With r²SCAN+rVV10, we obtain for the reaction O-[C6H11]* + HfCp(NMe2)3 → O-Hf(C5H5)(NMe2)2* + [C6H11]NMe2 (HfCp(NMe2)3 = (cyclopentadienyl)tris(dimethylamido)hafnium) at a full inhibitor layer of 3-hexyne (bound by hexyne + H* → C6H11*; 2.5 per nm²) on amorphous HfO2 with 6.7 OH per nm² (1.19 nm² cell) (remark: an unconfirmed saddle; one patch of a glass that a learned potential made) a Bader charge of the reacting O atom at the transition state of -1.27 e, a Bader charge of the reacting C atom at the transition state of 0.61 e, a Bader charge of the reacting Hf atom at the transition state of 2.44 e and a Bader charge of the reacting N atom at the transition state of -1.09 e.

With r²SCAN+rVV10, we obtain for the reaction O-H* + HfCp2Cl2 → O-Hf(C5H5)Cl2* + CpH (HfCp2Cl2 = dichlorobis(cyclopentadienyl)hafnium) at a full inhibitor layer of acetic acid (bound by AcOH + OH* → C2H3O2* + H2O; 3.4 per nm²) on amorphous SiO2 with 4.1 OH per 100 Å² of surface (1.45 nm² cell) (remark: a spectator ligand has slipped on or left its metal; one patch of a glass that a learned potential made; the slab has a lower form) a Bader charge of the reacting O atom at the transition state of -1.52 e, a Bader charge of the reacting H atom at the transition state of 0.40 e, a Bader charge of the reacting Hf atom at the transition state of 2.44 e and a Bader charge of the reacting C atom at the transition state of -0.32 e.

Calculations on the reaction O-H* + AlMe3 → O-AlMe2* + CH4 (first ligand exchange) on amorphous InGaZnO4 with 6.9×10¹⁴ OH/cm² (1.16 nm² cell) with r²SCAN+rVV10 (remark: one patch of a glass that a learned potential made) yield a Bader charge of the reacting O atom at the transition state of -1.26 e, a Bader charge of the reacting H atom at the transition state of 0.45 e, a Bader charge of the reacting Al atom at the transition state of 2.44 e and a Bader charge of the reacting C atom at the transition state of -0.62 e.

With r²SCAN+rVV10, we obtain for the reaction O-[C3H9Si]* + HfCl4 → O-HfCl3* + [C3H9Si]Cl at a full inhibitor layer of (dimethylamino)trimethylsilane (bound by SiMe3(NMe2) + H* → SiC3H9* + C2H7N; 2.7 per nm²), less one molecule per cell, on a-WO3 with 4.1 OH/nm² (W native oxide model) (1.46 nm² cell) (remark: one patch of a glass that a learned potential made) a Bader charge of the reacting O atom at the transition state of -1.14 e, a Bader charge of the reacting Si atom at the transition state of 2.84 e, a Bader charge of the reacting Hf atom at the transition state of 2.52 e and a Bader charge of the reacting Cl atom at the transition state of -0.65 e.

Calculations on the reaction [C2H3O2]* + Ru(tmm)(CO)3 → [C2H3O2]Ru(tmm)(CO)2* + CO (Ru(tmm)(CO)3 = tricarbonyl(trimethylenemethane)ruthenium) at a full inhibitor layer of acetic acid (bound by AcOH + NH2* → C2H3O2* + NH3; 4.3 per nm²) on a-Si3N4 surface bearing 4.3 NH2 groups and 4.3 NH groups per nm² (1.16 nm² cell) with r²SCAN+rVV10 (remark: an unconfirmed saddle; one patch of a glass that a learned potential made; the slab has a lower form) yield a Bader charge of the reacting O atom at the transition state of -1.23 e, a Bader charge of the reacting Ru atom at the transition state of 0.89 e and a Bader charge of the reacting C atom at the transition state of 1.15 e.

With r²SCAN+rVV10, we obtain for the reaction O-[C4H12NSi]* + MoCl5 → O-MoCl4* + [C4H12NSi]Cl* at a full inhibitor layer of bis(dimethylamino)dimethylsilane (bound by SiMe2(NMe2)2 + H* → SiC4H12N* + C2H7N; 2.0 per nm²) on amorphous TiO2 with 4.1 OH per 100 Å² of surface (1.46 nm² cell) (remark: one patch of a glass that a learned potential made) a Bader charge of the reacting O atom at the transition state of -1.26 e, a Bader charge of the reacting Si atom at the transition state of 2.99 e, a Bader charge of the reacting Mo atom at the transition state of 2.18 e and a Bader charge of the reacting Cl atom at the transition state of -0.65 e.

With r²SCAN+rVV10, we obtain for the reaction MoO2Br2 → MoOBr2* + O* at a full inhibitor layer of acetylacetone (enol) (bound by Hacac → C5H7O2* + ½ H2; 3.3 per nm²) on bare molybdenum(110) (1.54 nm² cell) a Bader charge of the reacting O atom at the transition state of -1.03 e.

With r²SCAN+rVV10, we obtain for the etch step *WO + *O → WO2(g) (the W is an adatom, and takes O from the terrace) on W(110) with 8.0 O/nm² on the terrace (1.13 nm² cell) a Bader charge of the reacting O atom at the transition state of -1.16 e.

Calculations on the reaction O-[C4H12NSi]* + MoCl5 → O-MoCl4* + [C4H12NSi]Cl at a full inhibitor layer of bis(dimethylamino)dimethylsilane (bound by SiMe2(NMe2)2 + H* → SiC4H12N* + C2H7N; 1.8 per nm²), less one molecule per cell, on amorphous Al2O3 with 7.2 OH per 100 Å² of surface (1.11 nm² cell) with r²SCAN+rVV10 (remark: an unconfirmed saddle; one patch of a glass that a learned potential made; other bonds change too; the slab has a lower form) yield a Bader charge of the reacting O atom at the transition state of -1.18 e, a Bader charge of the reacting Si atom at the transition state of 3.01 e, a Bader charge of the reacting Mo atom at the transition state of 2.23 e and a Bader charge of the reacting Cl atom at the transition state of -0.66 e.

With r²SCAN+rVV10, we obtain for the reaction [C5H13O2Si]* + Ru(tmm)(CO)3 → [C5H13O2Si]Ru(tmm)(CO)2* + CO (Ru(tmm)(CO)3 = tricarbonyl(trimethylenemethane)ruthenium) at a full inhibitor layer of trimethoxy(propyl)silane (bound by Si(nPr)(OMe)3 + H* → SiC5H13O2* + CH4O; 1.6 per nm²), less one molecule per cell, on amorphous Ta2O5 with 4.7 OH per 100 Å² of surface (1.27 nm² cell) (remark: an unconfirmed saddle; one patch of a glass that a learned potential made; the slab has a lower form) a Bader charge of the reacting O atom at the transition state of -1.41 e, a Bader charge of the reacting Ru atom at the transition state of 0.89 e and a Bader charge of the reacting C atom at the transition state of 1.12 e.

Calculations on the reaction Ru(tmm)(CO)3 → Ru(tmm)(CO)2* + CO (Ru(tmm)(CO)3 = tricarbonyl(trimethylenemethane)ruthenium) at a full inhibitor layer of bis(dimethylamino)dimethylsilane (bound by SiMe2(NMe2)2 + H* → SiC4H12N* + C2H7N; 1.9 per nm²), less one molecule per cell, on native-oxide model for ruthenium consisting of a disordered RuO2 layer on Ru(0001) with 3.8 OH per square nanometre (1.57 nm² cell) with r²SCAN+rVV10 (remark: an unconfirmed saddle; one patch of a glass that a learned potential made) yield a Bader charge of the reacting O atom at the transition state of -1.03 e, a Bader charge of the reacting Ru atom at the transition state of 0.93 e and a Bader charge of the reacting C atom at the transition state of 1.06 e.

Calculations on the reaction O-H* + TiCl4 → O-TiCl3* + HCl (first ligand exchange) on hydroxylated m-ZrO2(-111), OH_br density = 4.5 nm⁻² (br = bridging) (1.33 nm² cell) with r²SCAN+rVV10 yield a Bader charge of the reacting O atom at the transition state of -1.19 e, a Bader charge of the reacting H atom at the transition state of 0.60 e, a Bader charge of the reacting Ti atom at the transition state of 2.17 e and a Bader charge of the reacting Cl atom at the transition state of -0.68 e.

With r²SCAN+rVV10, we obtain for the reaction [C5H7O2]* + Ru(chd)(CO)3 → [C5H7O2]Ru(chd)(CO)2* + CO (Ru(chd)(CO)3 = tricarbonyl(1,3-cyclohexadiene)ruthenium) at a full inhibitor layer of acetylacetone (enol) (bound by Hacac → C5H7O2* + ½ H2; 2.5 per nm²) on bare Ru(0001) (1.57 nm² cell) (remark: an unconfirmed saddle) a Bader charge of the reacting O atom at the transition state of -1.18 e, a Bader charge of the reacting Ru atom at the transition state of 0.79 e and a Bader charge of the reacting C atom at the transition state of 1.16 e.

Calculations on the reaction Ru(acac)2(CO)2 → Ru(acac)2(CO)* + CO (Ru(acac)2(CO)2 = bis(acetylacetonato)dicarbonylruthenium) on Cu2O(100) with bridging OH at an areal density of 5.6/nm², standing in for copper's native oxide (1.43 nm² cell) with r²SCAN+rVV10 yield a Bader charge of the reacting O atom at the transition state of -1.19 e, a Bader charge of the reacting Ru atom at the transition state of 1.36 e and a Bader charge of the reacting C atom at the transition state of 1.00 e.

With r²SCAN+rVV10, we obtain for the reaction O-H* + SiMe3(NMe2) → O-SiMe3* + HNMe2 (first ligand exchange) on hydroxylated hexagonal-phase La2O3 (0001) (OH coverage = 10.0 nm⁻²) (1.20 nm² cell) a Bader charge of the reacting O atom at the transition state of -1.48 e, a Bader charge of the reacting H atom at the transition state of 0.59 e, a Bader charge of the reacting Si atom at the transition state of 3.02 e and a Bader charge of the reacting N atom at the transition state of -1.30 e.

With r²SCAN+rVV10, we obtain for the reaction O-[C3H9Si]* + MoCl5 → O-MoCl4* + [C3H9Si]Cl at a full inhibitor layer of (dimethylamino)trimethylsilane (bound by SiMe3(NMe2) + H* → SiC3H9* + C2H7N; 2.5 per nm²), less one molecule per cell, on a-Si2N2O surface with 1.7 NH2 nm⁻², 3.4 OH nm⁻² and 3.4 NH nm⁻² (1.18 nm² cell) (remark: one patch of a glass that a learned potential made; the slab has a lower form) a Bader charge of the reacting O atom at the transition state of -1.51 e, a Bader charge of the reacting Si atom at the transition state of 2.89 e, a Bader charge of the reacting Mo atom at the transition state of 2.17 e and a Bader charge of the reacting Cl atom at the transition state of -0.48 e.